Calculated properties

Within DFT (r2SCAN), Mg2RhGa3 in P63/mmc is found to have a principal EFG component V_zz at the Ga site of -6.83 ×10²¹ V/m², a η of the EFG at Ga of 0.61, a Ga NQCC (absolute value) of 28.3 MHz and a highest pure quadrupole resonance frequency of gallium of 15.0 MHz.

Within DFT (r2SCAN), Ni₄AuGa in #12 is found to have a principal EFG component V_zz at the Ga site of 2.93 ×10²¹ V/m², a η of the EFG at Ga of 0.84, a Ga NQCC (absolute value) of 12.1 MHz and a highest pure quadrupole resonance frequency of gallium of 6.74 MHz.

Within r²SCAN+rVV10, LiTl₂YCl₆ in #14 is found to have a principal EFG component V_zz at the Li site of 0.007 ×10²¹ V/m², a η of the EFG at Li of 0.84, a Li NQCC (absolute value) of 0.0068 MHz, a highest pure quadrupole resonance frequency of lithium of 0.0038 MHz, a principal EFG component V_zz at the Tl site of 3.73 ×10²¹ V/m² and a η of the EFG at Tl of 0.83.

In2ZrBr4Cl2 in C2/m was studied in r²SCAN+rVV10, where its principal EFG component V_zz at the Cl site equals 3.10 ×10²¹ V/m², its η of the EFG at Cl equals 0.05, its Cl NQCC (absolute value) equals 6.13 MHz and its highest pure quadrupole resonance frequency of chlorine equals 3.07 MHz.

ZrRuZn₄ in #216 was studied in DFT (r2SCAN), where its principal EFG component V_zz at the Zr site equals 0.00 ×10²¹ V/m², its principal EFG component V_zz at the Ru site equals 0.00 ×10²¹ V/m², its principal EFG component V_zz at the Zn site equals -1.17 ×10²¹ V/m², its η of the EFG at Zn equals 0.00, its Zn NQCC (absolute value) equals 3.44 MHz and its highest pure quadrupole resonance frequency of zinc equals 1.03 MHz.

Within DFT (r2SCAN), Hf₄SnGe in #124 is found to have a principal EFG component V_zz at the Hf site of 5.46 ×10²¹ V/m², a η of the EFG at Hf of 0.72, a Hf NQCC (absolute value) of 445 MHz, a highest pure quadrupole resonance frequency of hafnium of 90.0 MHz, a principal EFG component V_zz at the Sn site of 16.7 ×10²¹ V/m² and a η of the EFG at Sn of 0.00.

Ni₅Si₂ in #15 was studied in DFT (r2SCAN), where its principal EFG component V_zz at the Si site equals -2.23 ×10²¹ V/m² and its η of the EFG at Si equals 0.33.

Within DFT (r2SCAN), CaNiAsH₂ in #194 is found to have a principal EFG component V_zz at the H site of 0.70 ×10²¹ V/m², a η of the EFG at H of 0.00, a H NQCC (absolute value) of 0.048 MHz and a highest pure quadrupole resonance frequency of hydrogen of 0.036 MHz.

Within DFT (r2SCAN), CsNaHgF₆ in #149 is found to have a principal EFG component V_zz at the Cs site of -7.23 ×10²¹ V/m², a η of the EFG at Cs of 0.00, a Cs NQCC (absolute value) of 0.599 MHz, a highest pure quadrupole resonance frequency of cesium of 0.128 MHz, a principal EFG component V_zz at the Na site of 0.56 ×10²¹ V/m² and a η of the EFG at Na of 0.00.

Within r²SCAN+U+rVV10, PbInCrCl₆ in #149 is found to have a principal EFG component V_zz at the Cr site of 0.03 ×10²¹ V/m², a η of the EFG at Cr of 0.29, a Cr NQCC (absolute value) of 0.111 MHz, a highest pure quadrupole resonance frequency of chromium of 0.056 MHz, a principal EFG component V_zz at the Cl site of 10.4 ×10²¹ V/m² and a η of the EFG at Cl of 0.87.

Within DFT (r2SCAN), Ta5NbRu4 in C2/m is found to have a principal EFG component V_zz at the Nb site of 0.65 ×10²¹ V/m², a η of the EFG at Nb of 0.16, a Nb NQCC (absolute value) of 5.05 MHz and a highest pure quadrupole resonance frequency of niobium of 0.840 MHz.

Within DFT (r2SCAN), Ca2ScS3 in P-3m1 is found to have a principal EFG component V_zz at the Ca site of -0.40 ×10²¹ V/m², a η of the EFG at Ca of 0.00, a Ca NQCC (absolute value) of 0.394 MHz, a highest pure quadrupole resonance frequency of calcium of 0.085 MHz and a principal EFG component V_zz at the Sc site of -0.01 ×10²¹ V/m².

RhCu₆ in #166 was studied in DFT (r2SCAN), where its principal EFG component V_zz at the Rh site equals -1.86 ×10²¹ V/m² and its η of the EFG at Rh equals 0.00.

Within r²SCAN+rVV10, GdAg₃Te₃ in #148 is found to have a principal EFG component V_zz at the Ag site of -3.53 ×10²¹ V/m², a η of the EFG at Ag of 0.91, a principal EFG component V_zz at the Gd site of 4.12 ×10²¹ V/m², a η of the EFG at Gd of 0.00, a Gd NQCC (absolute value) of 126 MHz and a highest pure quadrupole resonance frequency of gadolinium of 63.2 MHz.

Within DFT (r2SCAN), scandium trifluoride (ScF₃) in #191 is found to have a principal EFG component V_zz at the Sc site of 0.70 ×10²¹ V/m², a η of the EFG at Sc of 0.98, a Sc NQCC (absolute value) of 3.74 MHz and a highest pure quadrupole resonance frequency of scandium of 0.719 MHz.

Within r²SCAN+rVV10, Ag₂SnTe₃ in #43 is found to have a principal EFG component V_zz at the Sn site of -9.44 ×10²¹ V/m² and a η of the EFG at Sn of 0.70.